Simulation summary

HSE06 hybrid DFT gives Ga on Si's site next to interstitial F in 4H-SiC (space group P63mc) (4H polytype, charge -1, spin 1/2, on the hexagonal site of Si, about C1 symmetry, nucleus: C with 3 Si at 1.85 to 1.87 Å and 1 Ga at 1.93 Å, 3.45 Å from the atom with the most spin) (remark: this charge is never the stable one) an isotropic ¹³C hyperfine coupling a of 10.4 MHz, an axial ¹³C hyperfine coupling b (A∥ = a + 2b) of 4.99 MHz, a net spin on the atom (in its Voronoi cell) of 0.045 electrons, a net s spin on the atom (in its PAW sphere) of 0.002 electrons and a net p spin on the atom (in its PAW sphere) of 0.026 electrons. PBEsol on HSE06 geometries predicts that a substitutional Pt atom (PtC) in diamond (carbon) (charge -2, spin 1, about C3v symmetry, nucleus: C with 3 C at 1.47 to 1.50 Å and 1 Pt at 1.89 Å, 1.89 Å from the atom with the most spin, mean of 3 alike) (remark: the ground state is unsure) has an isotropic ¹³C hyperfine coupling a of 5.86 MHz, an axial ¹³C hyperfine coupling b (A∥ = a + 2b) of 12.5 MHz and a net spin on the atom (in its Voronoi cell) of 0.211 electrons.